First-principles data

Formula	Symmetry	experiment	Theory	Result
Mn5(SO4)6	P-1	-	r2SCAN meta-GGA	density 3.12 g/cm³; energy above competing phases 12 meV/atom; cohesive energy 4.57 eV/atom
NaPbIO₆	P4₂nm	-	r2SCAN+rVV10	density 6.64 g/cm³; energy above competing phases 74 meV/atom; cohesive energy 3.38 eV/atom
KSc(SO₄)₂	C2/m	density 2.49 g/cm³ (monoclinic, KFe(SO4)2 type, directly measured density)	r2SCAN meta-GGA	density 2.58 g/cm³; energy above competing phases -22 meV/atom; cohesive energy 5.00 eV/atom
AgMoF₈	P4₂/m	-	r2SCAN+U	density 4.17 g/cm³; energy above competing phases 95 meV/atom
Bi2Mg2Ti2O9	Pbam	-	r2SCAN meta-GGA	density 5.62 g/cm³; energy above competing phases 15 meV/atom; cohesive energy 5.44 eV/atom
ZnBePN₃	Cc	-	r2SCAN meta-GGA	density 4.52 g/cm³; energy above competing phases 13 meV/atom; cohesive energy 4.68 eV/atom
GdMgAu₂	P4/mmm	-	DFT (PBE)	density 11.05 g/cm³; cohesive energy 3.48 eV/atom; states at Fermi level 0.71 per eV per atom
Li₄NiFe₃O₈	C2/m	-	r2SCAN+U	density 4.43 g/cm³; energy above competing phases 32 meV/atom
Ag₂TiBr₆	P3̄1m	-	r2SCAN+rVV10	density 5.25 g/cm³; cohesive energy 3.12 eV/atom
LaRhSi	P2₁3	-	DFT (PBE)	density 6.81 g/cm³; energy above competing phases -10 meV/atom; cohesive energy 5.80 eV/atom; states at Fermi level 0.34 per eV per atom
Hf₂NbO₆Br	Pm	-	r2SCAN+rVV10	density 6.74 g/cm³; energy above competing phases 90 meV/atom; cohesive energy 7.05 eV/atom
Ni₆GaGe₂	P6̄2m	-	r2SCAN meta-GGA	density 9.05 g/cm³; energy above competing phases 43 meV/atom; cohesive energy 4.53 eV/atom; states at Fermi level 0.59 per eV per atom
TiNbW₂O₈	Cm	-	DFT (PBEsol)	density 8.08 g/cm³; states at Fermi level 0.29 per eV per atom
η-aluminum fluoride	-	AlF3 (R-3c): density 3.07 g/cm³ (288 to 298 K), cohesive energy 5.35 eV per atom (heats of formation)	r2SCAN meta-GGA	density 2.50 g/cm³; energy above competing phases 20 meV/atom; cohesive energy 5.41 eV/atom
SrNiAl₄	Cmcm	-	r2SCAN meta-GGA	density 3.78 g/cm³; cohesive energy 3.83 eV/atom; states at Fermi level 0.315 per eV per atom
NbBC	Cmcm	-	r2SCAN meta-GGA	density 6.77 g/cm³; cohesive energy 7.11 eV/atom; states at Fermi level 0.22 per eV per atom
SrCaNH	F4̄3m	-	DFT (PBE)	density 3.29 g/cm³; energy above competing phases 14 meV/atom; cohesive energy 3.45 eV/atom
RbMnO₂	C2/m	-	r2SCAN+U+rVV10	density 5.11 g/cm³; energy above competing phases 75 meV/atom
CaGa₃N₃	P3m1	-	r2SCAN meta-GGA	density 5.44 g/cm³; energy above competing phases 31 meV/atom; cohesive energy 4.28 eV/atom
calcium ferrite	Fd3̄m	CaFe2O4 (Pnma): density 4.68 g/cm³	r2SCAN+U+rVV10	density 4.23 g/cm³
Be₂NI	P4̄2₁m	-	r2SCAN+rVV10	density 3.64 g/cm³; energy above competing phases 201 meV/atom; cohesive energy 4.34 eV/atom
ordered Zr₀.₅Ti₀.₅B₂	Pmmm	-	r2SCAN meta-GGA	density 5.34 g/cm³; energy above competing phases 40 meV/atom; cohesive energy 6.91 eV/atom; states at Fermi level 0.12 per eV per atom
SiHBr₃·H₂O	P1	-	r2SCAN+D4	density 2.81 g/cm³
Ba₄PtBi₂	I4̄2d	-	DFT (PBE)	density 6.79 g/cm³; energy above competing phases 52 meV/atom; cohesive energy 3.45 eV/atom